TiCuAl (space group P3m1, No. 156) by PET-OMat-S (machine-learned potential) → shear modulus (Hill average) 30.95 GPa, Young's modulus (Hill average) 83.93 GPa, elastic constant C11 143.4 GPa, elastic constant C12 60.78 GPa, elastic constant C13 65.39 GPa, elastic constant C33 220.1 GPa
zinc-blende SiGe (space group F-43m) by RPBE → shear modulus (Hill average) 54.19 GPa, Young's modulus (Hill average) 129.2 GPa, elastic constant C11 125.0 GPa, elastic constant C12 42.40 GPa, elastic constant C44 64.98 GPa
CuPt-ordered Ga0.5Al0.5As (space group R3m, No. 160) by PET-MAD-S 1.6 (machine-learned potential) → shear modulus (Hill average) 40.19 GPa, Young's modulus (Hill average) 100.4 GPa
ordered InP0.5As0.5 (space group P3m1, No. 156) by SevenNet-0 (machine-learned potential) → shear modulus (Hill average) 22.29 GPa, Young's modulus (Hill average) 58.22 GPa, elastic constant C11 84.24 GPa, elastic constant C12 36.22 GPa, elastic constant C13 32.50 GPa, elastic constant C33 79.37 GPa
Cd4SnSeTe4 (space group R3m, No. 160) by PET-OMAD-S (machine-learned potential) → shear modulus (Hill average) 22.05 GPa, Young's modulus (Hill average) 57.83 GPa, elastic constant C11 80.33 GPa, elastic constant C12 34.23 GPa, elastic constant C13 40.24 GPa, elastic constant C33 70.27 GPa
InSc5N6 (space group P-6m2, No. 187) by MACE-MPA-0 (machine-learned potential) → shear modulus (Hill average) 71.52 GPa, Young's modulus (Hill average) 186.3 GPa, Poisson's ratio (Hill average) 0.303, longitudinal speed of sound in a polycrystal 7.670 km/s, transverse speed of sound in a polycrystal 4.080 km/s, elastic Debye temperature 568.0 K
MoAl3 (space group I4/mmm) by MACE-MPA-0 (machine-learned potential) → shear modulus (Hill average) 81.87 GPa, Young's modulus (Hill average) 208.2 GPa, elastic constant C11 225.9 GPa, elastic constant C12 187.9 GPa, elastic constant C13 55.75 GPa, elastic constant C33 316.7 GPa
In3ScO6 (space group R3) by SevenNet-l3i5+D3(BJ) (machine-learned potential) → shear modulus (Hill average) 62.40 GPa, Young's modulus (Hill average) 166.0 GPa, elastic constant C11 269.2 GPa, elastic constant C12 144.4 GPa, elastic constant C13 112.4 GPa, elastic constant C33 208.6 GPa
In4NPAs2 (space group Cm, No. 8) by PET-OMat-S (machine-learned potential) → shear modulus (Hill average) 27.85 GPa, Young's modulus (Hill average) 72.11 GPa, highest zone-centre vibration of the computed cell 450.6 cm⁻¹, energy relative to the Pm order with 62% unlike pairs 14.21 meV/atom
ordered GeS0.5Se0.5 (space group C2/m, No. 12) by MACE-MPA-0 (machine-learned potential) → shear modulus (Hill average) 32.42 GPa, Young's modulus (Hill average) 83.31 GPa
Li4NCl (space group R-3m, No. 166) by PET-OMat-S (machine-learned potential) → shear modulus (Hill average) 29.90 GPa, Young's modulus (Hill average) 71.63 GPa, elastic constant C11 91.50 GPa, elastic constant C12 24.26 GPa, elastic constant C13 14.31 GPa, elastic constant C33 71.34 GPa
CsKCl2 (space group R-3m), at 2 GPa by PET-OMAD-S (machine-learned potential) → shear modulus (Hill average) 9.16 GPa, Young's modulus (Hill average) 24.53 GPa, elastic constant C11 36.61 GPa, elastic constant C12 15.09 GPa, elastic constant C13 23.07 GPa, elastic constant C33 32.88 GPa
B2 FeCo (space group Pm-3m) by MACE-MPA-0 (machine-learned potential) → shear modulus (Hill average) 111.7 GPa, Young's modulus (Hill average) 285.1 GPa, elastic constant C11 311.9 GPa, elastic constant C12 162.4 GPa, elastic constant C44 146.2 GPa, Poisson's ratio (Hill average) 0.276
Co2Ni3Si10 (space group I4/mmm, No. 139) by MACE-MPA-0 (machine-learned potential) → shear modulus (Hill average) 63.26 GPa, Young's modulus (Hill average) 170.5 GPa, elastic constant C11 282.8 GPa, elastic constant C12 116.9 GPa, elastic constant C13 159.1 GPa, elastic constant C33 237.8 GPa
Pb2ScNbO6 (space group Amm2, No. 38) by MACE-MPA-0 (machine-learned potential) → shear modulus (Hill average) 44.28 GPa, Young's modulus (Hill average) 114.6 GPa, Poisson's ratio (Hill average) 0.294, longitudinal speed of sound in a polycrystal 4.528 km/s, transverse speed of sound in a polycrystal 2.446 km/s, elastic Debye temperature 333.0 K
Ru5Pt (space group P-6m2, No. 187) by PET-OMat-S (machine-learned potential) → shear modulus (Hill average) 140.6 GPa, Young's modulus (Hill average) 362.2 GPa, elastic constant C11 498.2 GPa, elastic constant C12 182.2 GPa, elastic constant C13 165.4 GPa, elastic constant C33 536.3 GPa
ordered Ta0.5Nb0.5C (space group P-6, No. 174) by PET-MAD-S 1.6 (machine-learned potential) → shear modulus (Hill average) 143.2 GPa, Young's modulus (Hill average) 363.9 GPa, elastic constant C11 419.9 GPa, elastic constant C12 203.0 GPa, elastic constant C13 131.8 GPa, elastic constant C33 615.6 GPa
CsBiO3 (space group Pm-3m), on the lattice of RbBiO3 by DFT-LDA → shear modulus (Hill average) 77.90 GPa, Young's modulus (Hill average) 192.3 GPa, elastic constant C11 252.6 GPa, elastic constant C12 54.39 GPa, elastic constant C44 66.27 GPa, Poisson's ratio (Hill average) 0.234
Ga4AlBN6 (space group P3m1, No. 156) by PET-MAD-S 1.6 (machine-learned potential) → shear modulus (Hill average) 76.79 GPa, Young's modulus (Hill average) 205.0 GPa, elastic constant C11 296.0 GPa, elastic constant C12 199.7 GPa, elastic constant C13 99.70 GPa, elastic constant C33 477.8 GPa
rhombohedral graphite (C) (space group R-3m, No. 166), initial structure: C2/m by GFN1-xTB (tight binding) → shear modulus (Hill average) 110.5 GPa, Young's modulus (Hill average) 275.4 GPa, elastic constant C11 1169 GPa, elastic constant C12 336.6 GPa, elastic constant C13 2.08 GPa, elastic constant C33 23.92 GPa; vs measured: C (diamond, Fd-3m): shear modulus 540 GPa (298 K, polycrystalline average), Young's modulus 1000 GPa
2H-WTe2 by rev-vdW-DF2 → shear modulus (Hill average) 32.57 GPa, Young's modulus (Hill average) 77.10 GPa, elastic constant C11 131.7 GPa, elastic constant C12 26.29 GPa, elastic constant C13 12.18 GPa; vs measured: WTe2 (Pmn21): Young's modulus 149.1 GPa (monolayer)
YAl2InN4 (space group P2/m) by r²SCAN → shear modulus (Hill average) 126.5 GPa, Young's modulus (Hill average) 316.3 GPa, Poisson's ratio (Hill average) 0.250, longitudinal speed of sound in a polycrystal 7.969 km/s, transverse speed of sound in a polycrystal 4.601 km/s
TiHf2C2N (space group P3m1, No. 156) by MACE-MPA-0 (machine-learned potential) → shear modulus (Hill average) 184.9 GPa, Young's modulus (Hill average) 450.3 GPa, elastic constant C11 525.7 GPa, elastic constant C12 148.4 GPa, elastic constant C13 135.0 GPa, elastic constant C33 504.8 GPa
W2O3S3 (space group Cmmm, No. 65) by CHGNet 0.3.0 (machine-learned potential) → shear modulus (Hill average) 31.43 GPa, Young's modulus (Hill average) 85.62 GPa, Poisson's ratio (Hill average) 0.362, longitudinal speed of sound in a polycrystal 5.245 km/s, transverse speed of sound in a polycrystal 2.439 km/s, elastic Debye temperature 300.8 K